Calculated properties

formula, symmetry, system, theory, remark, "E_seg per Mg atom (bulk → relaxed cleavage surface, negative values weaken cohesion) [eV]", relative change in relaxed work of separation with respect to the pure crystal [%]
Ir (iridium), "Fm3̄m, no. 225", "(111) cleavage with Mg replacing Ir atoms at the fracture plane, 3.91 Mg atoms/nm² (1 per 4 primitive surface cells), charge-neutral supercell, cleaved between atomic layers 2.22 Å apart", PBEsol on rescaled r²SCAN geometries, the same calculation in r2SCAN missed its lab check, -0.42, -4.9